ordered PbZnS₀.₅Se₁.₅ [Pm, no. 6]
functional: GGA-PBEsol
volume: 23.1 Å³ per atom

ordered Cd₀.₂Hg₀.₄Zn₀.₄Te [R3m, no. 160]
functional: mTASK
reciprocal of the direction-averaged inverse hole effective mass: 0.180 m_e

Cu2HgSnSSe3 [Cm]
functional: r2SCAN meta-GGA
ΔEf: -0.35 eV per atom

Ge₂TiW [P6̄m2, no. 187]
functional: RPA@r2SCAN
ΔEf: -0.11 eV per atom

GeTiV [Pmmn, no. 59]
functional: PET-OMAD-S (machine-learned potential)
remark: doubtful: it relaxed to a cell whose proportions differ from the given one's by over 8%; without LO-TO splitting
highest-frequency Γ mode without LO–TO splitting: 319 cm⁻¹

ordered Hg₀.₅Zn₀.₅Se [Cm, no. 8]
functional: PET-MAD-S 1.6 (machine-learned potential)
lowest optical phonon frequency at Γ (imaginary shown as negative): 20.55 cm⁻¹

SrCaAl4O8 [F-43m]
functional: MACE-MPA-0 (machine-learned potential)
arithmetic mean of the Voigt and Reuss shear moduli: 47.31 GPa
polycrystalline Young's modulus (Hill): 129.1 GPa
elastic stiffness constant C11: 184.7 GPa
elastic stiffness constant C12: 145.1 GPa
elastic stiffness constant C44: 83.71 GPa
Poisson's ratio (Voigt–Reuss–Hill average): 0.364

Bi₇SbSe₁₂ [Pm, no. 6]
functional: r2SCAN+D3(BJ)
calculated density: 7.428 g/cm^3
average distance from each atom to its closest neighbor: 2.758 Å
unit-cell edge length a: 11.54 Å
unit-cell parameter b: 4.103 Å
c: 11.95 Å
β (conventional cell): 90.29 degrees

Cr₄GaNiS₈ [F4̄3m, no. 216]
functional: PET-OMat-S (machine-learned potential)
bulk modulus B: 82 GPa

Al₂MgSSe₃ [Cm, no. 8]
functional: GGA-PBEsol
shear sound speed (polycrystalline): 2.400 km/s
Debye temperature ΘD from the average sound velocity: 276.8 K

InGa4P2As3 [R3m], at 4 GPa
functional: HSE06 hybrid DFT
remark: without LO-TO splitting
highest-frequency Γ mode without LO–TO splitting: 399 cm⁻¹

HfTe [I4₁md, no. 109]
functional: PET-OMat-S (machine-learned potential)
volume: 23.6 Å³ per atom

SrBa3S4 [Cmmm]
functional: GGA-PBEsol
reciprocal of the direction-averaged inverse hole effective mass: 0.518 m_e
arithmetic mean of the Voigt and Reuss shear moduli: 27.83 GPa
polycrystalline Young's modulus (Hill): 69.88 GPa
Poisson's ratio (Voigt–Reuss–Hill average): 0.255
polycrystalline P-wave velocity: 4.461 km/s

Cr₄NbTi [F4̄3m, no. 216]
functional: SevenNet-0 (machine-learned potential)
lowest optical phonon frequency at Γ (imaginary shown as negative): 131.6 cm⁻¹

Ca₃F₂Ge [Cmcm, no. 63], lattice fixed to that of Ca₃SnF₂
functional: HSE06 hybrid DFT
lowest optical phonon frequency at Γ (imaginary shown as negative): 52.12 cm⁻¹

Al₂GeSe [I4̄2d, no. 122], (001) in-plane biaxial strain of +3%
functional: SevenNet-0 (machine-learned potential)
strain energy: 7.711 meV/atom
direction-averaged in-plane stress σip (positive for tension): 1.699 GPa